Computed values

La2YIn [P4/mmm]
functional: DFT-r2SCAN
number of 5s electrons per indium atom in filled states: 1.2
occupied In 5s band centre relative to EF: -5.28 eV
number of 5p electrons per indium atom in filled states: 2.3
occupied In 5p band centre relative to EF: -1.31 eV

Tc₂O₃Br₄ [C2/m, no. 12]
functional: r2SCAN+rVV10
number of 4d electrons per technetium atom in filled states: 4.9
occupied Tc 4d band centre relative to EF: -4.28 eV
number of 2p electrons per oxygen atom in filled states: 4.7
occupied O 2p band centre relative to EF: -5.16 eV
number of 4p electrons per bromine atom in filled states: 5.2
occupied Br 4p band centre relative to EF: -2.66 eV

potassium nickel phosphate (KNiPO₄) [Pna2₁, no. 33]
functional: r2SCAN+U
number of 2p electrons per oxygen atom in filled states: 5.1
occupied O 2p band center relative to the valence band maximum: -2.96 eV

Sr3LaSb3 [Cc]
functional: r2SCAN+rVV10
number of 5d electrons per lanthanum atom in filled states: 2.0
number of 4f electrons per lanthanum atom in filled states: 0.2
occupied La 4f band center relative to the valence band maximum: -1.04 eV
number of 5s electrons per antimony atom in filled states: 1.7
occupied Sb 5s band center relative to the valence band maximum: -8.37 eV
number of 5p electrons per antimony atom in filled states: 4.6

C10H22CoN4O16P4 [P-1]
functional: r2SCAN+U+rVV10
number of 2p electrons per nitrogen atom in filled states: 3.2
occupied N 2p band center relative to the valence band maximum: -6.26 eV
number of 1s electrons per hydrogen atom in filled states: 0.5
occupied H 1s band center relative to the valence band maximum: -7.18 eV
number of 3d electrons per cobalt atom in filled states: 7.2
occupied Co 3d band center relative to the valence band maximum: -2.05 eV

C₃H₅NO₃ [P2₁/c, no. 14]
functional: r2SCAN+rVV10
number of 2p electrons per nitrogen atom in filled states: 3.7
occupied N 2p band center relative to the valence band maximum: -4.96 eV

GaMnCrC [P6₃mc, no. 186]
functional: DFT-r2SCAN
number of 3d electrons per chromium atom in filled states: 5.1
occupied Cr 3d band centre relative to EF: -2.58 eV
number of 3d electrons per manganese atom in filled states: 5.6
occupied Mn 3d band centre relative to EF: -3.05 eV
number of 4s electrons per gallium atom in filled states: 1.2
occupied Ga 4s band centre relative to EF: -6.68 eV

CuGe2As3 [Imm2]
functional: DFT-r2SCAN
number of 3d electrons per copper atom in filled states: 9.7
occupied Cu 3d band centre relative to EF: -3.21 eV
number of 4s electrons per germanium atom in filled states: 1.4
occupied Ge 4s band centre relative to EF: -9.98 eV
number of 4p electrons per germanium atom in filled states: 2.4
number of 4s electrons per arsenic atom in filled states: 1.6

Rh₂Ti₄N [Fd3̄m, no. 227]
functional: DFT-r2SCAN
number of 3d electrons per titanium atom in filled states: 2.7
occupied Ti 3d band centre relative to EF: -2.28 eV
number of 4d electrons per rhodium atom in filled states: 8.3
occupied Rh 4d band centre relative to EF: -3.25 eV
number of 2p electrons per nitrogen atom in filled states: 4.2
occupied N 2p band centre relative to EF: -5.00 eV

In₆Pd₅Rh [Cmmm, no. 65]
functional: DFT-r2SCAN
number of 4d electrons per rhodium atom in filled states: 8.5
occupied Rh 4d band centre relative to EF: -2.23 eV
number of 4d electrons per palladium atom in filled states: 9.4
occupied Pd 4d band centre relative to EF: -3.36 eV
number of 5s electrons per indium atom in filled states: 1.0
occupied In 5s band centre relative to EF: -6.85 eV

NpTlCsF₆ [P312, no. 149]
functional: r2SCAN+U
number of 6d electrons per neptunium atom in filled states: 1.2
occupied Np 6d band center relative to the valence band maximum: -4.39 eV
number of 5f electrons per neptunium atom in filled states: 3.6
occupied Np 5f band center relative to the valence band maximum: -0.81 eV
number of 2p electrons per fluorine atom in filled states: 5.5
occupied F 2p band center relative to the valence band maximum: -3.62 eV

Si₂As₂O₇ [P1̄, no. 2]
functional: r2SCAN+rVV10
number of 3p electrons per silicon atom in filled states: 0.9
occupied Si 3p band center relative to the valence band maximum: -4.86 eV
number of 4s electrons per arsenic atom in filled states: 1.4
occupied As 4s band center relative to the valence band maximum: -6.37 eV
number of 4p electrons per arsenic atom in filled states: 1.7
occupied As 4p band center relative to the valence band maximum: -3.72 eV